- amorphous ZnSnO$_3$ network, one Ne atom, at rest in the lowest-energy site of one cell, centered 2.23 Å from the nearest atom of the pristine glass, shortest contact Ne–O 2.47 Å: r2SCAN+rVV10 (remark: a learned potential made the glass; a lower site may be missing) net Bader charge of the neon atom -0.06 e, greatest distance moved by any atom of the glass 0.26 Å, distortion energy of the glass matrix 0.15 eV